Calculated properties

| Crystal | Case | Theory | Remark | ΔG‡ at 25 °C (maximum rise in G from the reactants or any prior minimum) [kJ mol⁻¹] |
|---|---|---|---|---|
| hydrolytic Ge–N bond scission by H2O in aqueous solution (oxidised germanium nitride surface modelled as a GeF₃-NHGe(OH)₃ cluster) | 3 further explicit waters, in pure water, an alternative to the lowest path found, associative path | r2SCAN-D4/SMD//B3LYP-D4 | this method missed its lab check; rough, as a constrained structure stands in for a saddle | 41.2 |